First-principles data

- the aqueous oxidation of the In-P bond of In(OH)2(H2O)-PH2 (a cluster model of InP) by H2O2 with H3O⁺, 3 further explicit waters, etchant at 1 mol/L, its parts already together, multistep oxidation: ωB97M-V/SMD//B3LYP-D4 (remark: this method missed its lab check; the change with temperature is unreliable; probably too high, as this functional overestimates saddles with a long O-O bond; the metal has fewer neighbors than in many solids, so may react far more easily than its film; the metal may hold too few waters; ωB97M-V's barriers on metals are below measured ones) Gibbs energy barrier at 80 °C (largest rise from the reactants or any minimum reached first) 108.8 kJ/mol, log10 of the Eyring rate per bond in s⁻¹ (80 °C, 1 mol/L of preassociated etchant) -3.2
- Si–N bond-breaking reaction of SiF₃-N(SiH₃)₂ (a cluster representing silicon nitride) with HF and H₃PO₄ in water, 3 additional explicit water molecules, 1 M preassociated etchant, associative pathway: ωB97M-V/SMD//B3LYP-D4 (remark: this method missed its lab check; the change with temperature is unreliable; another of the molecules may react from a side branch more easily; ωB97M-V's Si-N barriers are far below those from measured etch rates) Gibbs energy barrier at 80 °C (largest rise from the reactants or any minimum reached first) 42.9 kJ/mol, log10 of the Eyring rate per bond in s⁻¹ (80 °C, 1 mol/L of preassociated etchant) 6.5, Gibbs energy barrier at 160 °C (largest rise from the reactants or any minimum reached first) 59.2 kJ/mol
- Si–O bond cleavage in SiF₃-OSiH₃ (a cluster model of SiO₂) by OH⁻ in aqueous solution, with 2 extra explicit water molecules and 1 M etchant, via an associative route: ωB97M-V/SMD//B3LYP-D4 (remark: this method missed its lab check; the change with temperature is unreliable) Gibbs energy barrier at 80 °C (largest rise from the reactants or any minimum reached first) 74.5 kJ/mol, log10 of the Eyring rate per bond in s⁻¹ (80 °C, 1 mol/L of etchant) 1.8
- Si-H bond scission in Si(OSiH₃)(SiH₃)₂-H by HF₂⁻ with NH₄⁺ in aqueous solution (model of silicon's native oxide), 3 additional explicit water molecules, 1 M preassociated etchant, associative pathway: ωB97M-V/SMD//B3LYP-D4 (remark: this method missed its lab check; the change with temperature is unreliable) Gibbs energy barrier at 80 °C (largest rise from the reactants or any minimum reached first) 73.9 kJ/mol, log10 of the Eyring rate per bond in s⁻¹ (80 °C, 1 mol/L of preassociated etchant) 1.9
- the aqueous cleavage of the Hf-O bond of HfF3-OSi(OH)3 (a cluster model of a silicate of Hf) by HF, 3 further explicit waters, etchant at 1 mol/L, a path on which the metal first binds the new group: ωB97M-V/SMD//B3LYP-D4 (remark: this method missed its lab check; the change with temperature is unreliable; the metal has fewer neighbors than in many solids, so may react far more easily than its film; the metal may hold too few waters; ωB97M-V's barriers on metals are below measured ones; forms with a further bridge, which can be much lower, were left out) Gibbs energy barrier at 80 °C (largest rise from the reactants or any minimum reached first) 30.8 kJ/mol, log10 of the Eyring rate per bond in s⁻¹ (80 °C, 1 mol/L of etchant) 8.3
- the aqueous cleavage of the Sc-O bond of ScCl2(H2O)-OSc(OH)2(H2O) (a cluster model of Sc2O3) by HCl, 3 further explicit waters, etchant at 1 mol/L, its parts already together, a path on which the metal first binds the new group: ωB97M-V/SMD//B3LYP-D4 (remark: this method missed its lab check; the change with temperature is unreliable; the metal has fewer neighbors than in many solids, so may react far more easily than its film; the metal may hold too few waters; ωB97M-V's barriers on metals are below measured ones; forms with a further bridge, which can be much lower, were left out) Gibbs energy barrier at 80 °C (largest rise from the reactants or any minimum reached first) 62.6 kJ/mol, log10 of the Eyring rate per bond in s⁻¹ (80 °C, 1 mol/L of preassociated etchant) 3.6
- aqueous-phase rupture of the Si–O linkage by the HF₂⁻ ion in zirconium silicate modeled as the cluster SiF₃-OZr(OH)₃, with 3 extra explicit water molecules and 1 M etchant, via an associative route: ωB97M-V/SMD//B3LYP-D4 (remark: this method missed its lab check; the change with temperature is unreliable; the metal has fewer neighbors than in many solids, so may react far more easily than its film; the metal may hold too few waters; forms with a further bridge, which can be much lower, were left out) Gibbs energy barrier at 80 °C (largest rise from the reactants or any minimum reached first) 55.0 kJ/mol, log10 of the Eyring rate per bond in s⁻¹ (80 °C, 1 mol/L of etchant) 4.7
- wet-etch step in which aqueous F⁻ breaks the Ga-O bond of the Ga₂O₃ cluster model GaF₂(H₂O)-OGa(OH)₂(H₂O), 3 additional explicit waters, etchant concentration 1 mol/L, via initial coordination of the entering group to the metal: ωB97M-V/SMD//B3LYP-D4 (remark: this method missed its lab check; the change with temperature is unreliable; the metal has fewer neighbors than in many solids, so may react far more easily than its film; the metal may hold too few waters; ωB97M-V's barriers on metals are below measured ones; forms with a further bridge, which can be much lower, were left out) Gibbs energy barrier at 80 °C (largest rise from the reactants or any minimum reached first) 42.9 kJ/mol, log10 of the Eyring rate per bond in s⁻¹ (80 °C, 1 mol/L of etchant) 6.5
- the aqueous oxidation of the Ge-Si bond of Ge(OSiH3)2(SiH3)-SiH3 (a cluster model of SiGe under its native oxide) by H2O2, 3 further explicit waters, etchant at 1 mol/L, multistep oxidation: ωB97M-V/SMD//B3LYP-D4 (remark: this method missed its lab check; the change with temperature is unreliable; ωB97M-V's barriers for Ge and SiGe are far above those from measured etch rates) Gibbs energy barrier at 80 °C (largest rise from the reactants or any minimum reached first) 95.8 kJ/mol, log10 of the Eyring rate per bond in s⁻¹ (80 °C, 1 mol/L of etchant) -1.3
- the aqueous cleavage of the Si-N bond of Si(NH2)F2-NHSiH3 (a cluster model of silicon nitride) by H3PO4 with H3O⁺, 3 further explicit waters, etchant at 1 mol/L, its parts already together, associative path: ωB97M-V/SMD//B3LYP-D4 (remark: this method missed its lab check; the change with temperature is unreliable; probably overstates the barrier, as another protonated group would leave first; ωB97M-V's Si-N barriers are far below those from measured etch rates) Gibbs energy barrier at 80 °C (largest rise from the reactants or any minimum reached first) 53.7 kJ/mol, log10 of the Eyring rate per bond in s⁻¹ (80 °C, 1 mol/L of preassociated etchant) 4.9, Gibbs energy barrier at 160 °C (largest rise from the reactants or any minimum reached first) 55.2 kJ/mol, log10 of the Eyring rate per bond in s⁻¹ (160 °C, 1 mol/L of preassociated etchant) 6.3
- aqueous cleavage of the Si-C bond of Si(OH)-CH2 at a corner of the cage Si4(CH2)6, whose other corners bear H (a cluster model of SiC) by acid hydrolysis with H3O⁺, explicit solvation by 3 extra waters, 1 molar etchant, dissociative channel: ωB97M-V/SMD//B3LYP-D4 (remark: this method missed its lab check; the change with temperature is unreliable; probably too high, as the hydronium must stay beside the bond) Gibbs energy barrier at 80 °C (largest rise from the reactants or any minimum reached first) 168.8 kJ/mol, log10 of the Eyring rate per bond in s⁻¹ (80 °C, 1 mol/L of etchant) -12.1, Gibbs energy barrier at 160 °C (largest rise from the reactants or any minimum reached first) 184.5 kJ/mol, log10 of the Eyring rate per bond in s⁻¹ (160 °C, 1 mol/L of etchant) -9.3
- wet-etch step in which aqueous F⁻ breaks the Si-O bond of the SiO₂ cluster model SiF₃-OSi(OH)₃, with 4 extra explicit water molecules and 1 M etchant, via an associative route: ωB97M-V/SMD//B3LYP-D4 (remark: this method missed its lab check; the change with temperature is unreliable) Gibbs energy barrier at 80 °C (largest rise from the reactants or any minimum reached first) 42.1 kJ/mol, log10 of the Eyring rate per bond in s⁻¹ (80 °C, 1 mol/L of etchant) 6.6
- Si(OSiH₃)₃–OH + H2O (aqueous Si–O cleavage assisted by H₂SO₄, SiO₂ cluster model), 3 additional explicit water molecules, 1 M preassociated etchant, associative pathway: ωB97M-V/SMD//B3LYP-D4 (remark: this method missed its lab check; the change with temperature is unreliable) Gibbs energy barrier at 80 °C (largest rise from the reactants or any minimum reached first) 83.4 kJ/mol, log10 of the Eyring rate per bond in s⁻¹ (80 °C, 1 mol/L of preassociated etchant) 0.5, Gibbs energy barrier at 160 °C (largest rise from the reactants or any minimum reached first) 98.7 kJ/mol, log10 of the Eyring rate per bond in s⁻¹ (160 °C, 1 mol/L of preassociated etchant) 1.1
- the aqueous cleavage of the Si-O bond of Si(OH)F2-OSiH3 (a cluster model of SiO2) by HF, 4 further explicit waters, etchant at 1 mol/L, associative path: ωB97M-V/SMD//B3LYP-D4 (remark: this method missed its lab check; the change with temperature is unreliable) Gibbs energy barrier at 80 °C (largest rise from the reactants or any minimum reached first) 48.5 kJ/mol, log10 of the Eyring rate per bond in s⁻¹ (80 °C, 1 mol/L of etchant) 5.7
- the aqueous cleavage of the Ti-O bond of Ti(OH)3-OTi(OH)3 (a cluster model of TiO2) by water, 2 further explicit waters, in pure water, hydrolysis: ωB97M-V/SMD//B3LYP-D4 (remark: this method missed its lab check; the change with temperature is unreliable; the metal has fewer neighbors than in many solids, so may react far more easily than its film; the metal may hold too few waters; ωB97M-V's barriers on metals are below measured ones; forms with a further bridge, which can be much lower, were left out) Gibbs energy barrier at 80 °C (largest rise from the reactants or any minimum reached first) 51.3 kJ/mol, log10 of the Eyring rate per bond in s⁻¹ (80 °C, in pure water) 5.3, Gibbs energy barrier at 160 °C (largest rise from the reactants or any minimum reached first) 66.4 kJ/mol, log10 of the Eyring rate per bond in s⁻¹ (160 °C, in pure water) 5.0
- cleavage of the Si–Ge bond by HF in water for the Si(GeH₃)(OH)₂-GeH₃ cluster model of SiGe, with 6 extra explicit water molecules and 1 M etchant, via an associative route: ωB97M-V/SMD//B3LYP-D4 (remark: this method missed its lab check; the change with temperature is unreliable; ωB97M-V's barriers for Ge and SiGe are far above those from measured etch rates) Gibbs energy barrier at 80 °C (largest rise from the reactants or any minimum reached first) 66.4 kJ/mol, log10 of the Eyring rate per bond in s⁻¹ (80 °C, 1 mol/L of etchant) 3.0
- Si–Ge bond cleavage in SiH₂(GeH₃)-GeH₃ (a cluster model of SiGe) by HF₂⁻ in aqueous solution, 1 extra explicit H2O, etchant concentration 1 mol/L, stepwise via adduct: ωB97M-V/SMD//B3LYP-D4 (remark: this method missed its lab check; the change with temperature is unreliable; a lower path may exist; with so few waters the barrier may be far off; ωB97M-V's barriers for Ge and SiGe are far above those from measured etch rates) Gibbs energy barrier at 80 °C (largest rise from the reactants or any minimum reached first) 105.5 kJ/mol, log10 of the Eyring rate per bond in s⁻¹ (80 °C, 1 mol/L of etchant) -2.7
- wet-etch step in which aqueous F⁻ breaks the Ta-O bond of the Ta₂O₅ cluster model TaO(OH)₂-OTaO(OH)₂, 6 additional explicit waters, etchant concentration 1 mol/L, via initial coordination of the entering group to the metal: ωB97M-V/SMD//B3LYP-D4 (remark: this method missed its lab check; the change with temperature is unreliable; the metal has fewer neighbors than in many solids, so may react far more easily than its film; the metal may hold too few waters; ωB97M-V's barriers on metals are below measured ones; forms with a further bridge, which can be much lower, were left out) Gibbs energy barrier at 80 °C (largest rise from the reactants or any minimum reached first) 56.2 kJ/mol, log10 of the Eyring rate per bond in s⁻¹ (80 °C, 1 mol/L of etchant) 4.5
- cleavage of the Al–As bond by HF in water for the Al(OH)₂(H₂O)-AsH₂ cluster model of AlAs, 3 additional explicit waters, etchant concentration 1 mol/L, via initial coordination of the entering group to the metal: ωB97M-V/SMD//B3LYP-D4 (remark: this method missed its lab check; the change with temperature is unreliable; the metal has fewer neighbors than in many solids, so may react far more easily than its film; the metal may hold too few waters; ωB97M-V's barriers on metals are below measured ones) Gibbs energy barrier at 80 °C (largest rise from the reactants or any minimum reached first) 53.7 kJ/mol, log10 of the Eyring rate per bond in s⁻¹ (80 °C, 1 mol/L of etchant) 4.9
- pure-water hydrolysis of Si-O in Si(C₆H₅)(OH)₂-OSiH₃, a cluster model of a low-κ film or a silane monolayer, associative mechanism, in pure water, 3 extra water molecules treated explicitly: ωB97M-V/SMD//B3LYP-D4 (remark: this method missed its lab check; the change with temperature is unreliable) Gibbs energy barrier at 80 °C (largest rise from the reactants or any minimum reached first) 98.2 kJ/mol, log10 of the Eyring rate per bond in s⁻¹ (80 °C, in pure water) -1.7, Gibbs energy barrier at 160 °C (largest rise from the reactants or any minimum reached first) 114.0 kJ/mol, log10 of the Eyring rate per bond in s⁻¹ (160 °C, in pure water) -0.8
- the aqueous cleavage of the Ge-Ge bond of Ge(OGeH3)(GeH3)2-GeH3 (a cluster model of germanium under its native oxide) by OH⁻, 3 further explicit waters, etchant at 1 mol/L, direct path with no adduct: ωB97M-V/SMD//B3LYP-D4 (remark: this method missed its lab check; the change with temperature is unreliable; ωB97M-V's barriers for Ge and SiGe are far above those from measured etch rates) Gibbs energy barrier at 80 °C (largest rise from the reactants or any minimum reached first) 93.6 kJ/mol, log10 of the Eyring rate per bond in s⁻¹ (80 °C, 1 mol/L of etchant) -1.0
- cleavage of the Sn–O bond by HF in water for the Sn(OH)F₂-OSn(OH)₃ cluster model of SnO₂, 3 additional explicit waters, etchant concentration 1 mol/L, via initial coordination of the entering group to the metal: ωB97M-V/SMD//B3LYP-D4 (remark: this method missed its lab check; the change with temperature is unreliable; the metal has fewer neighbors than in many solids, so may react far more easily than its film; the metal may hold too few waters; ωB97M-V's barriers on metals are below measured ones; forms with a further bridge, which can be much lower, were left out) Gibbs energy barrier at 80 °C (largest rise from the reactants or any minimum reached first) 63.7 kJ/mol, log10 of the Eyring rate per bond in s⁻¹ (80 °C, 1 mol/L of etchant) 3.4
- Si–Br bond cleavage by F⁻ in Si(SiH₃)₃–Br (a cluster model of halogen-etched silicon) in aqueous solution, 1 extra explicit H2O, etchant concentration 1 mol/L, stepwise via adduct: ωB97M-V/SMD//B3LYP-D4 (remark: this method missed its lab check; the change with temperature is unreliable; rough, as its top isn't a saddle; with so few waters the barrier may be far off) Gibbs energy barrier at 80 °C (largest rise from the reactants or any minimum reached first) 28.6 kJ/mol, log10 of the Eyring rate per bond in s⁻¹ (80 °C, 1 mol/L of etchant) 8.6
- Si–C bond breaking by OH⁻ ions in aqueous solution for SiF₃–CH₂F, a cluster model of an unexposed or plasma-treated low-k dielectric film, with 3 extra explicit water molecules and 1 M etchant, via an associative route: ωB97M-V/SMD//B3LYP-D4 (remark: this method missed its lab check; the change with temperature is unreliable) Gibbs energy barrier at 80 °C (largest rise from the reactants or any minimum reached first) 137.5 kJ/mol, log10 of the Eyring rate per bond in s⁻¹ (80 °C, 1 mol/L of etchant) -7.5